Computed values

gaseous AlMe(NHMe), name: methyl(methylamido)aluminium
functional: binary-encounter-Bethe (BEB) theory on G0W0 levels//ωB97X-D3(BJ)
remark: not checked against measurements
total electron impact ionisation cross-section at 50 eV: 12.3 Å²
total electron impact ionisation cross-section at 70 eV: 12.6 Å²
total electron impact ionisation cross-section at 100 eV: 12.0 Å²
total electron impact ionisation cross-section at 200 eV: 9.19 Å²
total electron impact ionisation cross-section at 500 eV: 5.25 Å²
total electron impact ionisation cross-section at 1000 eV: 3.15 Å²

gaseous Sc(OH), name: hydroxoscandium
functional: binary-encounter-Bethe (BEB) theory on G0W0 levels//ωB97X-D3(BJ)
remark: not checked against measurements; spin-contaminated
total electron impact ionisation cross-section at 50 eV: 7.32 Å²
total electron impact ionisation cross-section at 70 eV: 7.36 Å²
total electron impact ionisation cross-section at 100 eV: 6.98 Å²
total electron impact ionisation cross-section at 200 eV: 5.45 Å²
total electron impact ionisation cross-section at 500 eV: 3.20 Å²
total electron impact ionisation cross-section at 1000 eV: 1.95 Å²

gaseous BH(OEt), name: ethoxohydridoboron
functional: binary-encounter-Bethe (BEB) theory on G0W0 levels//ωB97X-D3(BJ)
remark: not checked against measurements
total electron impact ionisation cross-section at 50 eV: 9.01 Å²
total electron impact ionisation cross-section at 70 eV: 9.64 Å²
total electron impact ionisation cross-section at 100 eV: 9.46 Å²
total electron impact ionisation cross-section at 200 eV: 7.59 Å²
total electron impact ionisation cross-section at 500 eV: 4.49 Å²
total electron impact ionisation cross-section at 1000 eV: 2.73 Å²

gaseous ZnEt(NEtMe), name: ethyl(ethylmethylamido)zinc
functional: binary-encounter-Bethe (BEB) theory on G0W0 levels//ωB97X-D3(BJ)
remark: not checked against measurements
total electron impact ionisation cross-section at 50 eV: 19.1 Å²
total electron impact ionisation cross-section at 70 eV: 20.4 Å²
total electron impact ionisation cross-section at 100 eV: 20.1 Å²
total electron impact ionisation cross-section at 200 eV: 16.5 Å²
total electron impact ionisation cross-section at 500 eV: 10.1 Å²
total electron impact ionisation cross-section at 1000 eV: 6.29 Å²

gaseous VO(NH2), name: amidooxovanadium
functional: binary-encounter-Bethe (BEB) theory on G0W0 levels//ωB97X-D3(BJ)
remark: not checked against measurements
total electron impact ionisation cross-section at 50 eV: 8.34 Å²
total electron impact ionisation cross-section at 70 eV: 8.98 Å²
total electron impact ionisation cross-section at 100 eV: 8.98 Å²
total electron impact ionisation cross-section at 200 eV: 7.54 Å²
total electron impact ionisation cross-section at 500 eV: 4.66 Å²
total electron impact ionisation cross-section at 1000 eV: 2.89 Å²

gaseous Pd(OH)(Me-amd), name: (N,N'-dimethylacetamidinato)(hydroxo)palladium
functional: binary-encounter-Bethe (BEB) theory on Hartree-Fock orbitals with an ωB97M-V threshold
remark: not checked against measurements
total electron impact ionisation cross-section at 50 eV: 18.5 Å²
total electron impact ionisation cross-section at 70 eV: 20.2 Å²
total electron impact ionisation cross-section at 100 eV: 20.2 Å²
total electron impact ionisation cross-section at 200 eV: 16.8 Å²
total electron impact ionisation cross-section at 500 eV: 10.2 Å²
total electron impact ionisation cross-section at 1000 eV: 6.28 Å²